Simulation summary

LaNi4Zn2 (#139) | MACE-MPA-0 (machine-learned potential) | bulk modulus B 105 GPa
Cr2HfN5Zr2 (#12) | PET-OMat-S (machine-learned potential) | bulk modulus B 223 GPa
WPt9In2 (P4/mmm) | GGA-PBEsol | bulk modulus B 245 GPa
FeGe3 (#2) | GGA-PBEsol | bulk modulus B 112 GPa
BaVN3 (Cmcm) | PET-OMat-S (machine-learned potential) | bulk modulus B 85 GPa
LuSc2CuO6 (P-1) | MACE-MPA-0+D3(BJ) (machine-learned potential) | bulk modulus B 170 GPa
Hg4SSe3 (#38) | GGA-PBEsol | bulk modulus B 53 GPa
Co2CuZr2 (#127) | PET-OMat-S (machine-learned potential) | bulk modulus B 139 GPa
Nb4W2Si3Ge (Amm2) | r²SCAN | bulk modulus B 220 GPa
CaMgP2Se3Te3 (#1) | MACE-MPA-0+D3(BJ) (machine-learned potential) | bulk modulus B 22 GPa
Ca4NiO6 (#167) | PET-OMat-S+D3(BJ) (machine-learned potential) | bulk modulus B 118 GPa
LiNbOsSn (#216) | GGA-PBEsol | bulk modulus B 180 GPa
K2MgS4Zr (#10) | r²SCAN | bulk modulus B 51 GPa
SnZr2STe4Se (Cm) | r²SCAN (remark: doubtful: it relaxed to a cell whose proportions differ from the given one's by over 8%) | bulk modulus B 18 GPa
Ge2TaTi2Zr (#99) | GGA-PBEsol | bulk modulus B 158 GPa
Cu3MgO4 (#221) | GGA-PBEsol | bulk modulus B 194 GPa
ZrIrPtZn (I-4m2) | PET-OMAD-S (machine-learned potential) | bulk modulus B 197 GPa
Mg2Pb2Se3Te (#1) | PET-MAD-S 1.6 (machine-learned potential) | bulk modulus B 41 GPa
BiSc2Te (#12) | PET-MAD-S 1.6 (machine-learned potential) | bulk modulus B 59 GPa
Al2NiPd3Zr2 (#156) | GGA-PBEsol | bulk modulus B 161 GPa
CaNi4Ga6 (P-6m2) | PET-OMat-S (machine-learned potential) | bulk modulus B 104 GPa
AuNb8 (#139) | PET-MAD-S 1.6 (machine-learned potential) | bulk modulus B 141 GPa
Sr3GeO (Imma) | MACE-MPA-0 (machine-learned potential) | bulk modulus B 48 GPa
Cd8Mg2S6SeTe3 (#6) | PET-OMAD-S (machine-learned potential) | bulk modulus B 50 GPa
C2HfSc3Sn2 (#156) | GGA-PBEsol | bulk modulus B 111 GPa
C2N2S3Sc8Se (#12) | PET-OMAD-S (machine-learned potential) | bulk modulus B 132 GPa
Al4Ir2Rh (#10) | PET-MAD-S 1.6 (machine-learned potential) | bulk modulus B 167 GPa
Ga3InS2Te2 (#6) | rev-vdW-DF2 | bulk modulus B 26 GPa
HfZr7O4 (Cm) | GGA-PBEsol | bulk modulus B 171 GPa
Mg2SSe3Te4Zn6 (#42) | SevenNet-l3i5 (machine-learned potential) | bulk modulus B 49 GPa
Al8CN4S2Si (#38) | PET-OMat-S (machine-learned potential) | bulk modulus B 123 GPa
Cu5Rh (#155) | MACE-MPA-0 (machine-learned potential) | bulk modulus B 150 GPa